First-principles data

anatase TiO2 ((001) film at +3% biaxial strain, space group P41212, the ideal anatase cell's axes a ≤ b) was studied in PBEsol on r2SCAN+rVV10 geometries (remark: not checked against measurements), where its mean Z*aa(Ti) equals 6.25 e, its mean Ti BEC along b equals 6.25 e, its average Born effective charge of Ti along the c axis equals 5.89 e, its mean Z*aa(O) equals -3.13 e, its mean O BEC along b equals -3.13 e and its average Born effective charge of O along the c axis equals -2.94 e.

Within detailed balance with unit sticking on RPBE//rev-vdW-DF2, NiCl2 adsorbed on Si-terminated NiSi2(111) (remark: the same calculation in rev-vdW-DF2 missed its lab check on binding energies) is found to have a common logarithm of the desorption rate coefficient k_des in s⁻¹ at 200 °C of -5.7, a common logarithm of the desorption rate coefficient k_des in s⁻¹ at 300 °C of -1.9 and a common logarithm of the desorption rate coefficient k_des in s⁻¹ at 400 °C of 0.8.

the gas-phase reaction Mg(NEt2)2 + H2O → Mg(NEt2)(OH) + HNEt2 was studied in ωB97M(2)//PBE0-D3(BJ) (remark: not checked against measurements), where its 298 K reaction enthalpy equals -54.6 kJ mol⁻¹.

Within HSE06 (partly with r2SCAN force constants) + T-matrix and Boltzmann transport, a magnesium interstitial defect (Mg_{i}) in zinc-blende aluminum arsenide (#216) (defect charge +2, carrier-phonon scattering not included) (remark: the same calculation in r2SCAN missed its lab check on dopants that give free carriers; the defect's scattering is probably a little low) is found to have a lattice thermal conductivity at 300 K for a defect concentration of 1 × 10¹⁷ cm⁻³ of 99.9 W/m-K, a lattice thermal conductivity at 300 K for a defect concentration of 1 × 10¹⁸ cm⁻³ of 98.4 W/m-K, a phonon contribution to the thermal conductivity at 300 K with 1 × 10¹⁹ defects per cm³ of 86.7 W/m-K, a κL at 300 K with 1 × 10²⁰ defects/cm³ of 52.4 W/m-K and a kL (300 K, defect conc. 1e21 cm⁻³) of 23.0 W/m-K.

the reaction AlCpI* → AlI* + (Cp)* on Al-terminated γ-TiAl(110) was studied in RPBE//rev-vdW-DF2, where its activation energy from the adsorbed reactant equals 0.38 eV.

Within HSE06 on r2SCAN geometries, an O atom (bonded to 2 In and 1 Ga at 1.94 to 2.16 Å) in amorphous In-Ga-O with In:Ga = 2:1 (quenched structure 1, no defects) (remark: such values missed their lab check; a learned potential made the glass) is found to have a NQCC C_Q for ¹⁷O of 4.74 MHz.

Within rev-vdW-DF2, Ru(Me-amd)2(CO)2 adsorbed on Ru(0001) (Me-amd: N,N'-dimethylacetamidinate) (remark: this method missed its lab check on binding energies) is found to have a G_ads (harmonic), 10 Pa, 200 °C of -1.74 eV, a G_ads (harmonic), 10 Pa, 300 °C of -1.34 eV and a G_ads (harmonic), 10 Pa, 400 °C of -0.94 eV.

Within r2SCAN+rVV10, the reaction Si2H6(g) → SiH3* + SiH3* (dissociative adsorption; the two halves go to neighbouring atoms of two dimers in one row) at whichever two nearby dimer atoms give the lowest path (bare Ge and bare Ge) on clean 2×1 two-atomic-layer Ge film on Si(001) (lateral cell area of 2.36 nm²) (remark: not checked against measurements) is found to have an adsorption energy before reaction (negative if bound) of -0.55 eV, an overall reaction energy, from the separated reactants to the product of -1.70 eV and an E_rxn at the most stable site found (product vs. separated reactants) of -1.95 eV.

Within r2SCAN meta-GGA, an O atom (bonded to 1 In and 2 Zn at 1.92 to 2.02 Å) in amorphous 1:1:2 indium-gallium-zinc oxide (quenched structure 5, no defects) (remark: such values missed their lab check; a learned potential made the glass) is found to have a NQCC C_Q for ¹⁷O of 4.00 MHz and an electric-field-gradient (EFG) asymmetry η of 0.47.

A surface W atom (bonded to 3 N; 2.2 Å below the surface's top heavy atom; one of 16 alike) of bare tetragonal W2N(001), of the β-Mo2N type was studied in r2SCAN ΔSCF on r2SCAN+rVV10 geometries (remark: its lab check passed, but had no case like this; the surface is metastable, as it has a lower form; its calibration, in a metal, may not carry over), where its W 4f7/2 XPS peak position on a Fermi-referenced binding-energy scale calibrated with one measured line equals 31.80 eV.

antipolar orthorhombic (Pbca) HfO2 with Y on 12.5% of the cation sites and compensating vacancies on 3.12% of the O sites, with the dopants filling adjacent cation planes in turn, normal to the polar phase's a axis (Hf28Y4O62 supercell, zero stress) was studied in DFT (PBEsol), where its smallest pseudocubic lattice constant equals 5.051 Å, its length of the middle pseudocubic axis equals 5.090 Å and its largest of the three pseudocubic cell lengths equals 5.230 Å.

the elementary step CH2CH* + O* → C2H2* + OH* on Ir(211) was studied in r2SCAN+rVV10//rev-vdW-DF2 (remark: not checked against measurements), where its energy change of the surface reaction, each species adsorbed on its own equals -0.27 eV.

Within harmonic transition-state theory on RPBE//rev-vdW-DF2, the elementary step cyclo[CH2CH2CHCHCH]* → CpH* + H* over Co(0001) is found to have a log10 of the forward rate constant in s⁻¹ at 200 °C of 9.8, a log10 of the forward rate constant in s⁻¹ at 300 °C of 10.3, a log10 of the forward rate constant in s⁻¹ at 400 °C of 10.8 and a log10 of the reverse rate constant in s⁻¹ at 300 °C, per site at unit coverages of 7.9.

The reaction O-H* + Hf(OiPr)4 → O-Hf(OiPr)3* + iPrOH (Hf(OiPr)4 = tetraisopropoxohafnium) at a full inhibitor layer of acetic acid (bound by AcOH + OH* → C2H3O2* + H2O; 3.4 per nm²) on amorphous SiO2 surface bearing 4.1 OH groups per nm² (at a gas pressure of 10 Pa, in a 1.45 nm² simulation cell) was studied in transition-state theory on ωB97M-V//r2SCAN+rVV10 (remark: not checked against measurements; from a constrained structure, not a true saddle; one patch of a glass that a learned potential made; the slab has a lower form; the true top may be higher; with estimated vibrations), where its Arrhenius Ea of the reaction from the adsorbed state at 250 °C equals 0.94 eV, its lg(k/s⁻¹) for the reaction starting from the adsorbed state, 250 °C equals 5.0, its log10 of the rate constant of the reverse reaction in s⁻¹ at 250 °C equals 8.2 and its lg of the reactive collision probability at the surface at 250 °C equals -1.0.

Within r2SCAN meta-GGA, a fluorine interstitial defect (F_{i}) in cubic copper (#225) (HF/H2 atmosphere at 1 bar per gas, in the absence of compound formation) (remark: not checked against measurements) is found to have a common logarithm of the equilibrium F-to-host atom ratio in solid solution at 100 °C of -44.2, a common logarithm of the equilibrium F-to-host atom ratio in solid solution at 400 °C of -26.4 and a common logarithm of the equilibrium F-to-host atom ratio in solid solution at 800 °C of -18.1.

Within r2SCAN meta-GGA, H_i in a-Ga-Zn-O (Ga:Zn = 2:1) (mean of O bonded to 2 Ga and 2 Zn) (remark: a learned potential made the glass; not checked against measurements) is found to have a relative energy with respect to the average oxygen site, charge +1 of 0.11 eV.